Simulation summary

1. monoclinic HfO₂(001) (aminated, bridging NH₂: 3.8 nm⁻², bridging OH: 3.8 nm⁻²), reaction O-H* + SiMe3(NMe2) → O-SiMe3* + HNMe2 (SiMe3(NMe2) = (dimethylamino)trimethylsilane), supercell area 1.06 nm², p_gas = 10 Pa: transition-state theory on rev-vdW-DF2//r2SCAN+rVV10 (remark: this method missed its lab check on sticking probabilities; an approximate top, which may be no true saddle; the slab has a lower form; with estimated vibrations) log₁₀ of the net reaction rate per surface site (s⁻¹) at 150 °C, side reactions ignored -20.2